{"compound": "amorphous SiO2 with 4.1 OH per nm²", "system": "reaction O-H* + Hf(NO3)4 → O-Hf(NO3)3* + HNO3 at a full inhibitor layer of bis(dimethylamino)dimethylsilane (bound by SiMe2(NMe2)2 + H* → SiC4H12N* + C2H7N; 2.1 per nm²), 1.45 nm² cell, gas at 10 Pa", "method": "transition-state theory on r2SCAN+rVV10", "remark": "not checked against measurements; from a constrained structure, not a true saddle; one patch of a glass that a learned potential made; the slab has a lower form; with estimated vibrations", "activation energy of the reaction from the adsorbed state, from the local Arrhenius slope at 250 °C [eV]": 0.69, "lg(A/s⁻¹) for the forward reaction of the adsorbed reactant, T = 250 °C": 11.5, "log10 of the first-order rate constant for reaction of the adsorbed species, in s⁻¹, at 250 °C": 4.9, "decadic logarithm of the reaction probability per incident molecule at 250 °C": -8.8}
{"compound": "bare (0001) face of ruthenium", "system": "reaction Ru(chd)(CO)3 → Ru(chd)(CO)2* + CO* (Ru(chd)(CO)3 = tricarbonyl(1,3-cyclohexadiene)ruthenium), 1.01 nm² slab cell, gas phase at 10 Pa", "method": "transition-state theory on optB88-vdW//r2SCAN+rVV10", "remark": "r2SCAN+rVV10 missed its lab check on sticking probabilities", "activation energy of the reaction from the adsorbed state, from the local Arrhenius slope at 250 °C [eV]": 0.06, "log10 of the first-order rate constant for reaction of the adsorbed species, in s⁻¹, at 250 °C": 12.4, "log10 of the reverse rate constant in s⁻¹ at 250 °C": 4.4, "decadic logarithm of the reaction probability per incident molecule at 250 °C": 0.0}
{"compound": "a-Al2O3 with a surface OH coverage of 7.2 per nm²", "system": "reaction Mo(CO)6 → Mo(CO)5* + CO at a full inhibitor layer of bis(dimethylamino)dimethylsilane (bound by SiMe2(NMe2)2 + H* → SiC4H12N* + C2H7N; 1.8 per nm²), less one molecule per cell,, 1.11 nm² slab cell, gas phase at 10 Pa", "method": "transition-state theory on ωB97M-V//r2SCAN+rVV10", "remark": "not checked against measurements; an unconfirmed saddle; one patch of a glass that a learned potential made; the slab has a lower form; with estimated vibrations", "activation energy of the reaction from the adsorbed state, from the local Arrhenius slope at 250 °C [eV]": 1.14, "log10 of the first-order rate constant for reaction of the adsorbed species, in s⁻¹, at 250 °C": 1.1, "log10 of the reverse rate constant in s⁻¹ at 250 °C": 4.7, "decadic logarithm of the reaction probability per incident molecule at 250 °C": -8.3}
{"compound": "bare (110) face of tungsten", "system": "reaction MoCl5 → MoCl4* + Cl*, 1.13 nm² slab cell, gas phase at 10 Pa", "method": "transition-state theory on rev-vdW-DF2//r2SCAN+rVV10", "remark": "this method missed its lab check on sticking probabilities; a lower, reacted state exists; its electronic state is in doubt", "activation energy of the reaction from the adsorbed state, from the local Arrhenius slope at 250 °C [eV]": 0.05, "log10 of the first-order rate constant for reaction of the adsorbed species, in s⁻¹, at 250 °C": 12.0, "log10 of the reverse rate constant in s⁻¹ at 250 °C": 10.8, "base-10 logarithm of the per-site forward rate in s⁻¹ at 250 °C, assuming no reverse reaction": 4.1}
{"compound": "amorphous Si3N4 surface with 4.3 NH2 nm⁻² and 4.3 NH nm⁻²", "system": "reaction [C6H5S]* + HfCp(NMe2)3 → NMe2* + [C6H5S]Hf(C5H5)(NMe2)2 (HfCp(NMe2)3 = (cyclopentadienyl)tris(dimethylamido)hafnium) at a full inhibitor layer of benzenethiol (bound by PhSH + NH2* → C6H5S* + NH3; 3.4 per nm²), 1.16 nm² slab cell, gas phase at 10 Pa", "method": "transition-state theory on rev-vdW-DF2//r2SCAN+rVV10", "remark": "not checked against measurements; from a constrained structure, not a true saddle; its edge-sharing tetrahedra may be unusually reactive; one patch of a glass that a learned potential made; the slab has a lower form; with estimated vibrations", "activation energy of the reaction from the adsorbed state, from the local Arrhenius slope at 250 °C [eV]": 5.70, "log10 of the first-order rate constant for reaction of the adsorbed species, in s⁻¹, at 250 °C": -43.9, "decadic logarithm of the reaction probability per incident molecule at 250 °C": -57.7}
{"compound": "a-HfO2 with a surface OH coverage of 6.7 per nm²", "system": "reaction OH* + aniline → NHPh* + H2O, 1.19 nm² slab cell, gas phase at 10 Pa", "method": "transition-state theory on HSE06-D3(BJ)//r2SCAN+rVV10", "remark": "r2SCAN+rVV10 missed its lab check on sticking probabilities; one patch of a glass that a learned potential made", "activation energy of the reaction from the adsorbed state, from the local Arrhenius slope at 250 °C [eV]": 0.96, "log10 of the first-order rate constant for reaction of the adsorbed species, in s⁻¹, at 250 °C": 4.0, "log10 of the reverse rate constant in s⁻¹ at 250 °C": 12.9, "decadic logarithm of the reaction probability per incident molecule at 250 °C": -2.2}